Calculated properties

At the r2SCAN+rVV10 level, an unsupported 4-cation-layer Hf0.5Zr0.5O2 (001) slab cleaved from the monoclinic P21/c phase (Hf and Zr ordered on alternate planes, bare slab with its in-plane cell relaxed, areas taken before relaxation) (remark: not checked against measurements; the film left that phase as it relaxed, and what it became depends on the search) shows a slab energy in excess of the bulk crystal divided by the total area of both surfaces of 1.307 J m⁻², an E − E(bulk monoclinic P21/c) of 543.0 meV per cation and an absolute vacuum-level difference between the two surfaces of 0.00 eV. At the DD-RSH-CAM level, interstitial B in 2H-MoTe2 (P63/mmc) (remark: a lower state may be missing; this method missed its lab check) shows a most positive stable charge of 1 e and a lowest stable charge state of -1 e. According to r2SCAN, an O atom (bonded to 1 In, 2 Ga and 1 Zn; 2.49 Å from the defect) at an O vacancy (charge +2; the missing O was bonded to 3 In and 1 Zn; nearest metals In at 2.2 Å, In at 2.3 Å, In at 2.6 Å, Zn at 2.7 Å and Ga at 3.1 Å) in InGaZnO4 (amorphous, quench rate = 3 K/ps) (remark: not checked against measurements; a learned potential made the glass; without the cell's charged background, about 0.2 eV higher per unit of positive charge; with the core hole its sign may differ) has an initial-state O 1s core-level shift (CLS) from the mean O binding energy in the defect-free film of 0.81 eV and an initial-state ΔBE(O 1s) vs. the same atom without the defect of 0.76 eV. According to optB88-vdW//rev-vdW-DF2, Nb(CH3)Cl* dissociation to NbCl* + CH3* on NbSi2(10-12)-Si (remark: this method puts whole depositions too far uphill) has an energy of reaction with all species adsorbed separately of -0.57 eV.